compound, symmetry, method, remark, energy of mixing from TiIrNi2Ge2 and HfIrNi2Ge2 in the P4mm structure [meV/atom]
HfTiIr₂Ni₄Ge₄, I4mm, SevenNet-0 (machine-learned potential), doubtful: the cell and its end members may not have kept one structure, 2.789